MgHgZnTe3 (Cm), (010) surface, 4.5 Å film by BEEF-vdW -> computed band gap 2.00 eV
Cu₅Au₂Pd₄ (C2/m), (001) surface, 11.6 Å slab by HSE06 -> density of states within about 0.2 eV of the Fermi energy 0.243 states/eV per atom
SnIn₄Ag₃ (P3m1), Pb replacing In (Pb_{In}) (next to 3 Ag and 9 In), 1 in every 16 substituted by TASK (remark: doubtful) -> density of states within about 0.4 eV of the Fermi energy 0.334 states/eV per atom
Cu₅AgNi (I4mm), (100) surface, 5.3 Å slab by HSE06 -> work function Φ 4.32 eV
SnHfGe₂O₈ (Imm2), (100) surface, 9.8 Å slab by HSE06 -> specific surface energy 0.99 J/m^2
HfSe₂ (Pca2₁) by PBEsol -> E_form -1.18 eV per atom
MoW₃S₂Se₆ (P6̄m2), neutral Mo self-interstitial (Moᵢ), 36-atom cell, chemical potentials of the pure elements by PET-OMat-S (machine-learned potential) (remark: doubtful: it includes the strain energy of another functional's geometry) -> defect formation enthalpy ΔHf 2.43 eV
Pt₂CaB₂C (I4/mmm), neutral B vacancy (V_{B}), supercell size: 30 atoms by r²SCAN -> density of states within about 0.4 eV of the Fermi energy 0.195 states/eV per atom
HgCu₂SiS₄ (Pmn2₁), vanadium replacing Cu, 1 in every 8 substituted by HSE06 -> computed widest band gap in the vicinity of the Fermi level 0.463 eV, computed HOMO-LUMO gap 0.340 eV, total spin magnetic moment of the cell 2 μB, maximum site-projected spin moment 2.478 μB
CrMgRb₂H₆ (P3̄m1) by PBEsol+DMFT -> largest long-lived d-shell local moment in the paramagnetic state 2.213 μB, largest instantaneous d-shell moment m_inst 2.496 μB
Sc₄GeTe₃ (Cmmm), As replacing Ge (As_{Ge}), 1 in every 4 substituted by LDA (remark: doubtful: it includes the strain energy of another functional's geometry) -> substitution energy -1.04 eV
Zn₂Hg₂SeTe₃ (P1) by N12 -> V/N 30.2 Å³ per atom
GaAl₅Mn₂ (Pnnm) by r²SCAN (remark: doubtful: the gap is so narrow that the bands may be crossed or inverted) -> computed band gap 0.13 eV
Sr₃RaS₄ (Cmmm) by r2SCAN0 -> computed widest band gap in the vicinity of the Fermi level 4.257 eV, computed HOMO-LUMO gap 4.257 eV
ZnTiSc₂N (P4/mmm), neutral Ti-on-Zn antisite (Ti_{Zn}), supercell size: 30 atoms by BLYP -> density of states within about 0.4 eV of the Fermi energy 0.803 states/eV per atom
Al₇N₄P₃ (Cm) by HSE06 -> computed widest band gap in the vicinity of the Fermi level 1.320 eV, computed HOMO-LUMO gap 1.320 eV
PtK₂ (Fm3̄m), (111) surface, 8.6 Å slab by HSE06 -> electron affinity 1.34 eV
Ga₈In₈SiP₁₁Sb₄ (P3m1) by r2SCAN+rVV10 -> computed HOMO-LUMO gap 0.000 eV
Li₂Rb₂SeTe (P4mm) by vdW-DF-cx -> V/N 29.0 Å³ per atom
HfTaW2C4 (P-1) by PBEsol -> V/N 10.9 Å³ per atom
MgBa₂SeO₆ (Fm3̄m), (110) surface, 11.2 Å slab by LDA -> computed minimum direct energy gap 0.963 eV
Ga₄PdRh₃Y₂ (C222), Zr replacing Y (Zr_{Y}), 1 in every 6 substituted by PET-OMat-S (machine-learned potential) -> substitution energy 1.23 eV
La2Pd4As3P (P-4m2), neutral Pd vacancy (site 3 of 3), 40-atom cell by optB88-vdW -> density of states within about 0.4 eV of the Fermi energy 0.404 states/eV per atom
Y5NiPb3 (P63/mcm), neutral Pb-on-Y antisite (8-fold site), 36-atom cell, from the pure elements by BLYP (remark: doubtful: it includes the strain energy of another functional's geometry) -> defect formation enthalpy ΔHf 1.32 eV
MoWSSe₃ (P2₁/m), nanosheet, thickness of 2 layers by HSE06+D3 -> E_vac − E_VBM 5.35 eV
CdHgTe2 (P21/c), sheet, 2 layers by r2SCAN+D3(BJ) -> computed band gap 1.07 eV
Cu₃SrGe₂ (C2/m), (100) surface, 21.3 Å slab by BEEF-vdW -> density of states within about 0.2 eV of the Fermi energy 0.468 states/eV per atom
Pt7Ag6 (R-3m), (10-11) surface, 4.5 Å film by r2SCAN+SOC (remark: doubtful: it includes the strain energy of another functional's geometry) -> specific surface energy 1.50 J/m^2
Sr2PbO4-type SnCd₂O₄, (010) surface, 9.9 Å slab by r2SCAN+rVV10 -> specific surface energy 1.30 J/m^2
Zr2TaFe (P4mm) by PBEsol -> E_form -0.06 eV per atom
Ga₄Zn₅Ag (R3̄m), neutral N interstitial defect (Nᵢ), supercell size: 40 atoms by r²SCAN -> density of states within about 0.4 eV of the Fermi energy 0.275 states/eV per atom
VHfO₄ (C2/m) by TASK -> maximum site-projected spin moment 1.114 μB